DFT results

- aqueous Si(CH₂SiH₃)(OH)₂-NHSiH₃ + H₂PO₄⁻ reaction (Si–N cleavage, SiCN cluster model), 3 further explicit waters, etchant at 1 mol/L, associative path: r2SCAN-D4/SMD//B3LYP-D4 (remark: this method missed its lab check; the change with temperature is unreliable; ωB97M-V's Si-N barriers are far below those from measured etch rates) log10 k (Eyring, per bond, k in s⁻¹, 80 °C, 1 M etchant) 3.2, log10 k (Eyring, per bond, k in s⁻¹, 160 °C, 1 M etchant) 3.0
- NH₃-mediated hydrolytic rupture of the Si-H bond in Si(OSiH₃)₂(SiH₃)-H (aq), a cluster model of the native oxide on Si, 3 further explicit waters, etchant at 1 mol/L, associative path: ωB97M-V/C-PCM//B3LYP-D4 (remark: this method missed its lab check; the change with temperature is unreliable) log10 k (Eyring, per bond, k in s⁻¹, 80 °C, 1 M etchant) 0.9
- acid hydrolysis of the Ge–H bond in GeH₃-H by aqueous H₃O⁺, 3 further explicit waters, etchant at 1 mol/L, direct path with no adduct: ωB97M-V/C-PCM//B3LYP-D4 (remark: this method missed its lab check; the change with temperature is unreliable; ωB97M-V's barriers for Ge and SiGe are far above those from measured etch rates) log10 k (Eyring, per bond, k in s⁻¹, 80 °C, 1 M etchant) -10.2, log10 k (Eyring, per bond, k in s⁻¹, 160 °C, 1 M etchant) -7.2
- Ga–As bond cleavage in Ga(OH)₂(H₂O)-AsH₂ (GaAs cluster model) by acetic acid in aqueous solution, 3 further explicit waters, etchant at 1 mol/L, a path on which the metal first binds the new group: r2SCAN-D4/SMD//B3LYP-D4 (remark: this method missed its lab check; the change with temperature is unreliable; the metal has fewer neighbors than in many solids, so may react far more easily than its film; the metal may hold too few waters; ωB97M-V's barriers on metals are below measured ones) log10 k (Eyring, per bond, k in s⁻¹, 80 °C, 1 M etchant) 3.2
- H₂PO₄⁻ attack on the Si-O bond of Si(OH)₂-O in the Si(OH)₂O(SiH₂O)₃ ring, a cluster model of SiO₂, in water, 3 further explicit waters, etchant at 1 mol/L, associative path: ωB97M-V/C-PCM//B3LYP-D4 (remark: this method missed its lab check; the change with temperature is unreliable) log10 k (Eyring, per bond, k in s⁻¹, 80 °C, 1 M etchant) 0.4, log10 k (Eyring, per bond, k in s⁻¹, 160 °C, 1 M etchant) 0.6
- aqueous Si-N acid hydrolysis of SiF₃-NHSiF₃ (SiN cluster model) with H₃O⁺, 3 further explicit waters, etchant at 1 mol/L, associative path: ωB97M-V/C-PCM//B3LYP-D4 (remark: this method missed its lab check; the change with temperature is unreliable; probably too high, as the hydronium must stay beside the bond; ωB97M-V's Si-N barriers are far below those from measured etch rates) log10 k (Eyring, per bond, k in s⁻¹, 80 °C, 1 M etchant) 1.0, log10 k (Eyring, per bond, k in s⁻¹, 160 °C, 1 M etchant) 1.3
- aqueous SiF₃-NHSi(CH₃)₃ + OH⁻ reaction (Si–N cleavage, SiCN cluster model), 3 further explicit waters, etchant at 1 mol/L, associative path: ωB97M-V/C-PCM//B3LYP-D4 (remark: this method missed its lab check; the change with temperature is unreliable; another path, with a much lower barrier, may be taken instead; ωB97M-V's Si-N barriers are far below those from measured etch rates) log10 k (Eyring, per bond, k in s⁻¹, 80 °C, 1 M etchant) 4.8
- Si–H bond cleavage in the silicon cluster model SiH(SiH₃)₂-H by OH⁻ in aqueous solution, 2 further explicit waters, etchant at 1 mol/L, associative path: PBE0-D3(BJ)/SMD//B3LYP-D4 (remark: this method missed its lab check; the change with temperature is unreliable; rough, as its top isn't a saddle) log10 k (Eyring, per bond, k in s⁻¹, 80 °C, 1 M etchant) 4.1